crystal & symmetry & theory & formation energy [eV/atom] \\
\hline
GeHfMg2O6 & R3, No. 146 & AM05 & -2.6 \\